DFT results

At the r2SCAN level, Ag8In4Ga in Pmm2, No. 25 shows an Ag 4d partial density of states at the Fermi level per eV per Ag atom of 0.050, an In 5s partial density of states at the Fermi level per eV per In atom of 0.13, an In 5p partial density of states at the Fermi level per eV per In atom of 0.42, a Ga 4s partial density of states at the Fermi level per eV per Ga atom of 0.085 and a Ga 4p partial density of states at the Fermi level per eV per Ga atom of 0.52.
At the r2SCAN level, Ir3In2Sn2 in C2/m, No. 12 shows an Ir 5d partial density of states at the Fermi level per eV per Ir atom of 0.82, an In 5s partial density of states at the Fermi level per eV per In atom of 0.11, an In 5p partial density of states at the Fermi level per eV per In atom of 0.27, a Sn 5s partial density of states at the Fermi level per eV per Sn atom of 0.061 and a Sn 5p partial density of states at the Fermi level per eV per Sn atom of 0.37.
At the r2SCAN level, Pd6CuTe in C2/m shows a Pd 4d partial density of states at the Fermi level per eV per Pd atom of 0.37, a Cu 3d partial density of states at the Fermi level per eV per Cu atom of 0.15, a Te 5s partial density of states at the Fermi level per eV per Te atom of 0.11 and a Te 5p partial density of states at the Fermi level per eV per Te atom of 0.40.
At the r2SCAN level, Mo2Fe5SiB2 in P4/mbm, No. 127 shows a Mo 4d partial density of states at the Fermi level per eV per Mo atom of 0.89, a Fe 3d partial density of states at the Fermi level per eV per Fe atom of 0.73, a Si 3p partial density of states at the Fermi level per eV per Si atom of 0.065 and a B 2p partial density of states at the Fermi level per eV per B atom of 0.077.
At the r2SCAN level, Zr8Pt3Ag in P4/mmm, No. 123 shows a Zr 4d partial density of states at the Fermi level per eV per Zr atom of 0.49, a Pt 5d partial density of states at the Fermi level per eV per Pt atom of 0.20 and an Ag 4d partial density of states at the Fermi level per eV per Ag atom of 0.050.
At the r2SCAN level, Mn2GaC in R3m, No. 160 shows a Mn 3d partial density of states at the Fermi level per eV per Mn atom of 0.68, a Ga 4s partial density of states at the Fermi level per eV per Ga atom of 0.020, a Ga 4p partial density of states at the Fermi level per eV per Ga atom of 0.12 and a C 2p partial density of states at the Fermi level per eV per C atom of 0.050.
At the r2SCAN level, Au5ZnSn in P4/mmm, No. 123 shows an Au 5d partial density of states at the Fermi level per eV per Au atom of 0.087, a Zn 3d partial density of states at the Fermi level per eV per Zn atom of 0.010, a Sn 5s partial density of states at the Fermi level per eV per Sn atom of 0.13 and a Sn 5p partial density of states at the Fermi level per eV per Sn atom of 0.48.
According to r2SCAN, Ca8RhBi2 in C2/m, No. 12 has a Ca 3d partial density of states at the Fermi level per eV per Ca atom of 0.34, a Rh 4d partial density of states at the Fermi level per eV per Rh atom of 0.15, a Bi 6s partial density of states at the Fermi level per eV per Bi atom of 0.008 and a Bi 6p partial density of states at the Fermi level per eV per Bi atom of 0.12.
At the r2SCAN+rVV10 level, La6BiP2Se3 in C2/m, No. 12 shows a La 5d partial density of states at the Fermi level per eV per La atom of 0.58, a La 4f partial density of states at the Fermi level per eV per La atom of 0.095, a Bi 6s partial density of states at the Fermi level per eV per Bi atom of 0.002, a Bi 6p partial density of states at the Fermi level per eV per Bi atom of 0.12, a P 3p partial density of states at the Fermi level per eV per P atom of 0.047 and a Se 4p partial density of states at the Fermi level per eV per Se atom of 0.056.
At the r2SCAN level, V4WRu3 in Pmmm, No. 47 shows a V 3d partial density of states at the Fermi level per eV per V atom of 1.29, a W 5d partial density of states at the Fermi level per eV per W atom of 0.20 and a Ru 4d partial density of states at the Fermi level per eV per Ru atom of 0.52.
According to r2SCAN, Ba6Ga3O in P21 has a Ba 5d partial density of states at the Fermi level per eV per Ba atom of 0.28, a Ga 4s partial density of states at the Fermi level per eV per Ga atom of 0.010, a Ga 4p partial density of states at the Fermi level per eV per Ga atom of 0.32 and an O 2p partial density of states at the Fermi level per eV per O atom of 0.025.
At the r2SCAN level, BaPdCu in P-6m2, No. 187 shows a Ba 5d partial density of states at the Fermi level per eV per Ba atom of 0.37, a Pd 4d partial density of states at the Fermi level per eV per Pd atom of 0.17 and a Cu 3d partial density of states at the Fermi level per eV per Cu atom of 0.12.
According to r2SCAN, MgHfPd in P4/nmm, No. 129 has a Hf 5d partial density of states at the Fermi level per eV per Hf atom of 0.67 and a Pd 4d partial density of states at the Fermi level per eV per Pd atom of 0.14.
At the r2SCAN level, Mn6Fe7 in R-3m, No. 166 shows a Mn 3d partial density of states at the Fermi level per eV per Mn atom of 0.34 and a Fe 3d partial density of states at the Fermi level per eV per Fe atom of 0.49.
At the r2SCAN level, Y3Mg2Ir2PdZn in Amm2, No. 38 shows an Y 4d partial density of states at the Fermi level per eV per Y atom of 0.93, an Ir 5d partial density of states at the Fermi level per eV per Ir atom of 0.42, a Pd 4d partial density of states at the Fermi level per eV per Pd atom of 0.12 and a Zn 3d partial density of states at the Fermi level per eV per Zn atom of 0.010.
At the r2SCAN level, Zr2Ru in I4/mmm, No. 139 shows a Zr 4d partial density of states at the Fermi level per eV per Zr atom of 0.81 and a Ru 4d partial density of states at the Fermi level per eV per Ru atom of 0.61.
At the r2SCAN level, Sc2NiPt in Fm-3m, No. 225 shows a Sc 3d partial density of states at the Fermi level per eV per Sc atom of 0.51, a Ni 3d partial density of states at the Fermi level per eV per Ni atom of 0.56 and a Pt 5d partial density of states at the Fermi level per eV per Pt atom of 0.21.
At the r2SCAN level, Eu3Cu8Sn4 in P6_3mc, No. 186 shows a Eu 5d partial density of states at the Fermi level per eV per Eu atom of 0.51, a Eu 4f partial density of states at the Fermi level per eV per Eu atom of 0.84, a Cu 3d partial density of states at the Fermi level per eV per Cu atom of 0.097, a Sn 5s partial density of states at the Fermi level per eV per Sn atom of 0.028 and a Sn 5p partial density of states at the Fermi level per eV per Sn atom of 0.49.
According to r2SCAN, BaZnIn2Sn in Imm2, No. 44 has a Ba 5d partial density of states at the Fermi level per eV per Ba atom of 0.24, a Zn 3d partial density of states at the Fermi level per eV per Zn atom of 0.006, an In 5s partial density of states at the Fermi level per eV per In atom of 0.036, an In 5p partial density of states at the Fermi level per eV per In atom of 0.29, a Sn 5s partial density of states at the Fermi level per eV per Sn atom of 0.082 and a Sn 5p partial density of states at the Fermi level per eV per Sn atom of 0.23.
At the r2SCAN level, Ta5Nb6Pd in Immm, No. 71 shows a Ta 5d partial density of states at the Fermi level per eV per Ta atom of 0.88, a Nb 4d partial density of states at the Fermi level per eV per Nb atom of 0.89 and a Pd 4d partial density of states at the Fermi level per eV per Pd atom of 0.22.
According to r2SCAN, SrPtAl in Pbcm has a Sr 4d partial density of states at the Fermi level per eV per Sr atom of 0.43, a Pt 5d partial density of states at the Fermi level per eV per Pt atom of 0.12 and an Al 3p partial density of states at the Fermi level per eV per Al atom of 0.38.
According to r2SCAN, ordered Ta0.5Nb0.5Ir3 in P4/mmm, No. 123 has a Ta 5d partial density of states at the Fermi level per eV per Ta atom of 0.11, a Nb 4d partial density of states at the Fermi level per eV per Nb atom of 0.14 and an Ir 5d partial density of states at the Fermi level per eV per Ir atom of 0.30.
At the r2SCAN level, Y2Ti2Si2C in I4/mmm, No. 139 shows an Y 4d partial density of states at the Fermi level per eV per Y atom of 0.43, a Ti 3d partial density of states at the Fermi level per eV per Ti atom of 0.96, a Si 3p partial density of states at the Fermi level per eV per Si atom of 0.091 and a C 2p partial density of states at the Fermi level per eV per C atom of 0.075.
According to r2SCAN, ZrTaC2 in R-3m has a Zr 4d partial density of states at the Fermi level per eV per Zr atom of 0.30, a Ta 5d partial density of states at the Fermi level per eV per Ta atom of 0.44 and a C 2p partial density of states at the Fermi level per eV per C atom of 0.15.